Calculated properties

[PET-OMAD-S (machine-learned potential)] Ni3 Ru1 Si4 Ti4 (space group Pm), neutral vacancy on the Si sublattice (VSi) (site 4 of 4), 24-atom host supercell, chemical potentials taken from the elemental phases: formation energy = 3.8 eV
[r²SCAN] Ti2ZnAl3 (space group P63/mmc), neutral Ti vacancy, 36-atom cell, from the pure elements: formation energy = 2.6 eV
[r2SCAN-L] Ag1 Mg1 Pd1 Pt1 (space group Pmmm), neutral Ag-on-Pt antisite defect (AgPt), 32-atom host supercell, chemical potentials taken from the elemental phases (remark: doubtful: it includes the strain energy of another functional's geometry): formation energy = 0.5 eV
[GAM] Mo2SiGe3 (space group Cm), neutral Si vacancy, 36-atom cell, from the pure elements (remark: doubtful: it includes the strain energy of another functional's geometry): formation energy = 4.5 eV
[BEEF-vdW] TaPtTe5 (space group P21/m), neutral Te vacancy (2-fold site), 28-atom cell, from the pure elements (remark: doubtful: it includes the strain energy of another functional's geometry): formation energy = 1.5 eV
[PET-OMAD-S (machine-learned potential)] Al1 As4 Ga1 In2 (space group P4̄m2), neutral vacancy on the Ga sublattice (VGa), 32-atom host supercell, chemical potentials taken from the elemental phases: formation energy = 3.0 eV
[HSE06+D3(BJ)] Br2 Cd1 I2 Pb1 (space group C2/m), neutral Br-on-I antisite defect (BrI), 36-atom host supercell, chemical potentials taken from the elemental phases (remark: doubtful: it includes the strain energy of another functional's geometry): formation energy = -0.2 eV
[HSE] Mo4STe7 (space group P1), neutral Mo vacancy (site 2 of 4), 24-atom cell, from the pure elements (remark: doubtful: it includes the strain energy of another functional's geometry): formation energy = 3.6 eV
[HSE] TiNbSi4 (space group C2/m), neutral Si vacancy (next to 1 Nb, 4 Si and 3 Ti), 36-atom cell, from the pure elements (remark: doubtful: it includes the strain energy of another functional's geometry): formation energy = 0.5 eV
[GGA-PBEsol] Pb3 Se1 Sn1 Te3 (space group Pmm2), neutral Te-on-Sn antisite defect (TeSn), 32-atom host supercell, chemical potentials taken from the elemental phases (remark: doubtful): formation energy = 1.4 eV
[HSE] Ba2 N3 V1 (space group Cmcm), neutral vacancy on the Ba sublattice (v_Ba), 36-atom host supercell, chemical potentials taken from the elemental phases (remark: doubtful: it includes the strain energy of another functional's geometry): formation energy = 4.7 eV
[r2SCAN+D3(BJ)] Br2 Hf1 I2 (space group P2/c), neutral vacancy on the Hf sublattice (VHf), 30-atom host supercell, chemical potentials taken from the elemental phases: formation energy = 8.2 eV
[HSE] Se6 Ti2 Zr1, neutral vacancy on the Ti sublattice (VTi) in a sheet, 27-atom host supercell, chemical potentials taken from the elemental phases (remark: doubtful: it includes the strain energy of another functional's geometry): formation energy = 5.4 eV
[r²SCAN] Ba1 Cl1 N3 (space group P2₁/m), neutral interstitial Ar atom (Arᵢ), 30-atom host supercell, chemical potentials taken from the elemental phases: formation energy = 2.0 eV
[HSE] In2 N8 Sc3 Y3 (space group Pm), neutral Y interstitial (Yᵢ), 32-atom host supercell, chemical potentials taken from the elemental phases (remark: doubtful: it includes the strain energy of another functional's geometry): formation energy = 8.9 eV
[TM] Al5 Ti1 (space group Cmmm), neutral vacancy on the Ti sublattice (VTi), Al-rich limit, 36-atom supercell (remark: doubtful: it includes the strain energy of another functional's geometry): formation energy = 0.5 eV